| compound | system | method | remark | ALD process window, max. temperature (50–400 °C scanned) [°C] |
|---|---|---|---|---|
| Ru thermal ALD process Ru(EtCp)2/O₂ on Ru(101̄1) | doses: 10 Pa for 2 s then 100 Pa for 10 s, with 5 s purges | a mean-field microkinetic model on r2SCAN+rVV10//rev-vdW-DF2 (worse than guessing on published processes) | this model missed its lab check; the model has no sink for the precursor's carbon, so any that stays limits growth; no sign that the precursor is stable; saturation is unsure, as dense layers rebuild the surface | 400 |